Calculated properties

SnNa2Se3 [P21/c] was studied in r²SCAN+rVV10, where its formation energy equals -0.9 eV per atom.

MoZrO4 [I41/amd] was studied in r2SCAN, where its volume equals 10 Å³ per atom.

MoZrN2 [R-3m] was studied in r2SCAN, where its bulk modulus equals 295 GPa.

Ni2GdGe2 [I4/mmm] was studied in r2SCAN, where its bulk modulus equals 126 GPa.

Tb3GaTe2 [Immm] was studied in r²SCAN+rVV10, where its bulk modulus equals 64 GPa.

Within a search for surface states (r²SCAN+rVV10), ordered Hg0.25Cd0.75S [P-43m] (remark: may differ on a face or cut of like energy) is found to have a computed reach of empty surface states into the gap of 0.00 eV, a computed reach of filled surface states into the gap of 0.00 eV and a computed part of the gap that surface states fill of 0.00 eV.

Within G0W0@r²SCAN, AlZnPSe [Pmn21] is found to have a computed band gap by G0W0 of 3.24 eV.

A (012)-oriented surface of BeZr2Si [P21/m] was studied in r2SCAN, where its work function equals 4.1 eV.